| crystal | space group | case | theory | remark | result | measured |
|---|---|---|---|---|---|---|
| MoOCl<sub>3</sub> adsorbed on (112)-oriented, Si-terminated tetragonal MoSi<sub>2</sub> after prior adsorption of 12.1 O atoms/nm² | - | simulation cell of 1.24 nm² in the surface plane | RPBE//rev-vdW-DF2 | the same calculation in rev-vdW-DF2 missed its lab check on clean surfaces; the surface itself rearranges; it may split as it lands; the layer has a lower arrangement that the search missed; may include a further rebuilding of the surface | adsorption energy E<sub>ads</sub> (negative = bound) 0.39 eV | - |
| bare, unpassivated amorphous InGaZnO<sub>4</sub> | - | C atom (bonded to 3 H and C; 0.2 Å above the adsorbate-free surface's top heavy atom; one of 2 alike) of intact adsorbed InEt3, adsorbed at an areal density of 0.86/nm² | PBEsol ΔSCF on r²SCAN+rVV10 geometries | not checked against measurements; one small patch, and a learned potential made the glass; at best metastable, as a reacted form is lower | core-level C 1s binding-energy shift (relative to C bonded to 3 H and C in gaseous InEt3) -0.20 eV | - |
| Ru(0001) with 4.0 F per nm² on its terrace | - | etch step *RuO2 + *F → RuO2F(g) (the Ru is an adatom, and takes F from the terrace), 1.01 nm² cell | rev-vdW-DF2//r²SCAN+rVV10 | not checked against measurements | reaction energy with the product kept adsorbed in its lowest-energy geometry found -0.31 eV | - |
| NbO (niobium monoxide) | Pm-3m, #221 | r²SCAN geometry | PBEsol | - | mean Fermi velocity v<sub>F</sub> 6.23 ×10⁵ m/s | - |
| gaseous MoEtCl3 | - | name: trichloro(ethyl)molybdenum | PBE0-D3(BJ)//ωB97X-D3(BJ) | the singlet is spin-contaminated, so the true gap is probably about twice this | singlet–triplet splitting ΔE<sub>ST</sub> (singlet minus triplet, no ZPE) 0.38 eV | - |
| clean, 2×1-reconstructed (001) face of silicon | - | band of the Si-Sn stretch of SnH3 bonded to Si (mixed with the motion of the slab's own bonds; one mode per cell) at the reacting site after the step SnH4(g) → SnH3* + H* (at the two atoms of one dimer (bare Si and bare Si)), lateral cell size 2.4 nm² | PBEsol | not checked against measurements; the product may have lower forms; less sure, as it couples to atoms that were held; rough, from few k-points | total in-plane IR intensity per cell (both components added) 7.1 km/mol | - |
| neutral Mn atom interacting with a neutral Zn atom in vacuum | - | most stable electronic state found, E = 0 for the dissociated atoms | scalar-relativistic r²SCAN | not checked against measurements | pair interaction energy at an interatomic distance of 0.6 Å 634.7 eV; pair interaction energy at an interatomic distance of 0.7 Å 365.2 eV; pair interaction energy at an interatomic distance of 0.8 Å 223.0 eV; pair interaction energy at an interatomic distance of 0.9 Å 139.8 eV; pair interaction energy at an interatomic distance of 1 Å 88.47 eV; pair interaction energy at an interatomic distance of 1.1 Å 56.68 eV | - |
| adsorbate-free Mo(110) | - | Cl atom (bonded to Hf, and to 3 Mo of the surface; one of 2 alike) of intact adsorbed HfCp2Cl2, adsorbed at an areal density of 0.89/nm² | RPBE ΔSCF on r²SCAN+rVV10 geometries | not checked against measurements; at best metastable, as a reacted form is lower | core-level Cl 2p3/2 binding-energy shift (relative to Cl bonded to Hf in gaseous HfCp2Cl2, after adding the adsorbate-free surface's work function) 0.17 eV | - |
| amorphous phase of In-Ga-Zn-O with 2:1:1 cation stoichiometry | - | O atom (bonded to 1 In, 1 Ga and 1 Zn at 1.84 to 2.12 Å) (the higher in coupling of 2 such), quenched sample no. 5, free of defects | r2SCAN | such values missed their lab check; a learned potential made the glass | ¹⁷O NMR quadrupolar coupling parameter C_Q 5.68 MHz; EFG asymmetry parameter η 0.76 | - |
| amorphous phase of In-Ga-Zn-O with 5:1:6 cation stoichiometry | - | Zn atom (bonded to 5 O; 3.18 Å from the defect) at interstitial H (charge -1; as H on metal; nearest metals In at 1.9 Å, Zn at 1.9 Å, Zn at 2.4 Å, In at 2.5 Å and Ga at 3.2 Å) | r2SCAN | not checked against measurements; a learned potential made the glass; usually not the lowest form at this charge; without the cell's charged background, about 0.2 eV higher per unit of positive charge; with the core hole its sign may differ | initial-state zinc 1s core-electron binding energy minus its mean value in the film without defects -0.44 eV; initial-state Zn 1s core-level shift (CLS) from the same atom's binding energy in the pristine structure -0.10 eV | - |
| neutral Ni atom interacting with a neutral Ag atom in vacuum | - | most stable electronic state found, E = 0 for the dissociated atoms | scalar-relativistic CCSD(T) | not checked against measurements | pair interaction energy at an interatomic distance of 1.6 Å 7.895 eV; pair interaction energy at an interatomic distance of 1.8 Å 2.035 eV; pair interaction energy at an interatomic distance of 2 Å -0.404 eV; pair interaction energy at an interatomic distance of 2.2 Å -1.338 eV | - |
| LuAu2 | I4/mmm | - | PBEsol | - | cell parameter a 3.615 Å; length of lattice vector c 8.847 Å | a = 3.623, c = 8.875 Å (MoSi2 type) |
| adsorbate-free Ir(111) | - | C atom (bonded to 2 H, C and S) of intact adsorbed EtSH, adsorbed at an areal density of 0.98/nm² | PBEsol ΔSCF on r²SCAN+rVV10 geometries | not checked against measurements | core-level C 1s binding-energy shift (relative to C bonded to 2 H, C and S in gaseous EtSH, after adding the adsorbate-free surface's work function) -1.07 eV | - |
| α-cristobalite SiO2(101) with 4.9 Si-CH3 per nm² | - | band of the antisymmetric deformation of CH3 bonded to Si (16 modes per cell), lateral cell size 1.6 nm² | r²SCAN+rVV10 | not checked against measurements | IR intensity per cell from the dynamic dipole normal to the surface 3.1 km/mol | - |
| adsorbate-free Rh(111) | - | surface Rh atom (bonded to 9 Rh, and to P of the adsorbate; 0.2 Å above the adsorbate-free surface's top heavy atom) beside intact adsorbed PH3, adsorbed at an areal density of 1.01/nm² | RPBE ΔSCF on r²SCAN+rVV10 geometries | its lab check passed, but had no case like this; at best metastable, as a reacted form is lower | Rh 3d5/2 core-electron binding energy (CEBE) from E<sub>F</sub> on a scale anchored to one measured line 307.27 eV; XPS chemical shift of Rh 3d5/2 from the substrate component 0.05 eV | - |
| a-In-Ga-O (cation ratio In:Ga = 1:2) | - | O atom (bonded to 2 In and 1 Ga; 2.72 Å from the defect) at an O vacancy holding one H (charge +1; as H on metal; the missing O was bonded to 4 In; nearest metals In at 2.1 Å, In at 2.2 Å, In at 2.3 Å, Ga at 3.3 Å and In at 3.6 Å) | HSE06 on r²SCAN geometries | such values missed their lab check; a learned potential made the glass | ¹⁷O NMR quadrupolar coupling parameter C_Q 6.25 MHz | - |